[1-100] symmetric tilt grain boundary with boundary plane (11-25) in hcp Ti
functional: r²SCAN
remark: a lower structure may exist; may depend on the cell's size
shortest Ti–Ti interatomic distance: 2.54 Å